monoclinic HfO2 in P21/c, Ba on Hf's site next to F on O's site, in its lowest form at each charge | DD-r2SCAN (remark: its two charges lie on unlike sites or axes; not checked against measurements) | (−1/−3) CTL above the VBM: 6.15 eV | linear pressure coefficient of ε(-1/-3) − E_VBM: 15 meV/GPa | ∂(E_CBM − ε(-1/-3))/∂P: -7 meV/GPa
a 2-atom Ta cluster on bare Si(100), with buckled dimers (p(2×2)), lowest form found, unreacted with the surface | r2SCAN+rVV10 (remark: this method missed its lab check; may include a change of the surface itself; the intact adatom is only metastable; rests on an intact structure that is metastable against reacting with the surface) | E_b = [n E_adatom/slab − E_cluster/slab − (n − 1) E_slab]/n: -0.20 eV | energy required to detach a single atom from the cluster onto the bare surface as an isolated adatom: -0.40 eV
rocksalt MgO, Na dopant on a Mg site adjacent to a N dopant on an O site, lowest-energy configuration for each charge state | r²SCAN (remark: the supercell may bias an open shell's anisotropy; not checked against measurements) | (dE_f/dε_∥)_min over orientations, (001) biaxial strain, tension positive, q = 0: -121 meV/% | maximum dE_f/dε over defect orientations for biaxial tensile strain in the (001) plane, charge state 0: -109 meV/% | dE_f/dε for uniaxial stress ∥ [110] (ε > 0 in tension, q = 0, min. over orientations): -93 meV/% | strain sensitivity of the defect formation energy under [110] uniaxial tensile stress, signed maximum over orientations (q = 0): -22 meV/%
(101)-oriented alpha-cristobalite SiO2 with 4.9 Q3 Si-OH surface sites per nm², band of the Si-O stretch of O bonded to Si and Ta (mixed with the motion of the slab's own bonds; one mode per cell) at the reacting site before the step Ta-O-H* + HfCl4 → Ta-O-HfCl3* + HCl (earlier: TaCl5 binds at O-H and loses Cl as HCl, then H2O replaces the grafted group's Cl with OH, releasing HCl (four times)), slab model with a cell area of 1.6 nm² | rev-vdW-DF2 (remark: such values missed their lab check in r2SCAN+rVV10) | band position (harmonic approximation): 1008 1/cm
alpha-Al2O3, Ru interstitial, charge +1, spin 1/2, about Ci symmetry, nucleus: Al with 6 O at 1.81 to 2.13 Å and 1 Ru at 2.24 Å, 2.24 Å from the atom with the most spin, mean of 2 alike | DD-PBE0 on HSE06 geometries (remark: the isotropic part lacks core polarization) | ²⁷Al Fermi contact coupling A_iso: -15.1 MHz | axial part b of the aluminum-27 hyperfine interaction (A∥ = A_iso + 2b): 0.98 MHz
gaseous Mn(OH)(hfac), name: (hexafluoroacetylacetonato)(hydroxo)manganese | G0W0@ωB97X-D3(BJ)//ωB97X-D3(BJ) (remark: not checked against measurements) | binding energy of occupied level 31, counted from the highest, with levels of like energy grouped: 20.7 eV | binding energy of occupied level 32, counted from the highest, with levels of like energy grouped: 21.4 eV | binding energy of occupied level 33, counted from the highest, with levels of like energy grouped: 22.4 eV | binding energy of occupied level 34, counted from the highest, with levels of like energy grouped: 24.1 eV | binding energy of occupied level 35, counted from the highest, with levels of like energy grouped: 25.0 eV | binding energy of occupied level 36, counted from the highest, with levels of like energy grouped: 26.0 eV
gaseous ZrCp(NH2)3, name: triamido(cyclopentadienyl)zirconium | binary-encounter-Bethe (BEB) theory on G0W0 levels//ωB97X-D3(BJ) (remark: not checked against measurements) | total electron-impact ionization cross section at 70 eV: 26.4 Å² | total electron-impact ionization cross section at 100 eV: 25.6 Å² | total electron-impact ionization cross section at 200 eV: 20.2 Å² | total electron-impact ionization cross section at 500 eV: 11.8 Å² | total electron-impact ionization cross section at 1000 eV: 7.14 Å²
the reactant complex of the gas-phase protolysis Pt(OH)F5 + H2O → Pt(OH)2F4 + HF, triplet | r2SCAN-D4//ωB97X-D3(BJ) (remark: not checked against measurements; strong spin-orbit coupling is left out) | H − H(separated reactants) at 298 K: -24.4 kJ/mol